Simulation summary

According to ωB97M(2)//PBE0-D3(BJ), the gas-phase reaction B(nPr)Cl2 → BCl2 + nPr (remark: not checked against measurements) has a bond dissociation enthalpy at 298 K of 438.3 kJ/mol.
At the r²SCAN-D4//PBE0-D3(BJ) level, the gas-phase reaction Mg(guan)2 → Mg(guan) + guan (guan: N,N'-diisopropyl-2-dimethylamidoguanidinato) (remark: not checked against measurements) shows a bond dissociation enthalpy at 298 K of 413.8 kJ/mol.
According to r²SCAN-D4//PBE0-D3(BJ), the gas-phase reaction MoCl5(NMe3) → MoCl5 + NMe3 (remark: this method missed its lab check) has a bond dissociation enthalpy at 298 K of 80.3 kJ/mol.
According to CCSD(T)//PBE0-D3(BJ), the gas-phase reaction SiCl3(NHtBu) → SiCl3 + NHtBu (remark: not checked against measurements) has a bond dissociation enthalpy at 298 K of 439.2 kJ/mol.
According to ωB97M(2)//PBE0-D3(BJ), the gas-phase reaction Pt(C2H4)(CO)3 → Pt(C2H4)(CO)2 + CO (remark: not checked against measurements) has a bond dissociation enthalpy at 298 K of 15.8 kJ/mol.
At the ωB97M-V//PBE0-D3(BJ) level, the gas-phase reaction Cu(NMe2) → Cu + NMe2 (remark: not checked against measurements) shows a bond dissociation enthalpy at 298 K of 185.1 kJ/mol, a Gibbs energy of reaction at 298 K and 1 bar of 146 kJ/mol, a Gibbs energy of reaction at 500 K and 1 bar of 120 kJ/mol and a Gibbs energy of reaction at 700 K and 1 bar of 95 kJ/mol.
At the r²SCAN-D4//PBE0-D3(BJ) level, the gas-phase reaction MoCl5(py) → MoCl5 + pyridine (py: pyridine) (remark: this method missed its lab check) shows a bond dissociation enthalpy at 298 K of 104.9 kJ/mol.
At the CCSD(T)//PBE0-D3(BJ) level, the gas-phase reaction HfCl3(OMe) → HfCl3 + OMe (remark: not checked against measurements) shows a bond dissociation enthalpy at 298 K of 525.0 kJ/mol.
According to ωB97M(2)//PBE0-D3(BJ), the gas-phase reaction GeH3Et → GeH3 + Et has a bond dissociation enthalpy at 298 K of 317.4 kJ/mol.
At the ωB97M-V//PBE0-D3(BJ) level, the gas-phase reaction AsMe2(vinyl) → AsMe2 + vinyl (remark: not checked against measurements) shows a bond dissociation enthalpy at 298 K of 306.1 kJ/mol, a Gibbs energy of reaction at 298 K and 1 bar of 253 kJ/mol, a Gibbs energy of reaction at 500 K and 1 bar of 216 kJ/mol and a Gibbs energy of reaction at 700 K and 1 bar of 180 kJ/mol.
At the ωB97M(2)//PBE0-D3(BJ) level, the gas-phase reaction Ga(SMe)3 → Ga(SMe)2 + SMe (remark: not checked against measurements) shows a bond dissociation enthalpy at 298 K of 331.2 kJ/mol.
At the r²SCAN-D4//PBE0-D3(BJ) level, the gas-phase reaction Sn(acnac)2 → Sn(acnac) + acnac (acnac: 4-methylamino-3-penten-2-onato) (remark: not checked against measurements) shows a bond dissociation enthalpy at 298 K of 312.0 kJ/mol.